Crystal	Space group	Case	Functional	Result
AgPdCa₄	P4/mcc, #124	-	r2SCAN	ε2^inter(3 eV) 2.9; ε2^inter(5 eV) 3.1
CuAl2-type NiTa₂	I4/mcm, #140	-	r2SCAN	ε2^inter(3 eV) 18; ε2^inter(5 eV) 14
NiPt2F8	C2/m	-	r2SCAN+U	E_hull 111 meV atom⁻¹; mass per unit volume 7.17 g/cc; ΔHf (incl. SOC) -1.589 eV atom⁻¹
Ge₁₃Sb₁₃Te₃₂	P1, #1	Sb-121 Mossbauer data	r2SCAN+rVV10	site-averaged isomer shift δIS (rel. to InSb) -5.10 mm/s